First-principles data

[DFT-r2SCAN] MnNi3Ge2 (P6_3/mmc, #194): 3d-projected electron count per Mn site in the occupied bands = 5.6, occupied Mn 3d band centre relative to EF = -3.33 eV, 3d-projected electron count per Ni site in the occupied bands = 8.9, occupied Ni 3d band centre relative to EF = -2.41 eV, 4s-projected electron count per Ge site in the occupied bands = 1.5, occupied Ge 4s band centre relative to EF = -9.90 eV
[DFT-r2SCAN] Y7Cu2Te2 (Imm2, #44): EFG tensor eigenvalue Vzz for Cu = 2.97 ×10²¹ V/m², (Vxx − Vyy)/Vzz at the Cu site = 0.48, magnitude of e²qQ/h at the Cu site = 15.8 MHz, Cu NQR frequency ν_NQR (highest line) = 8.19 MHz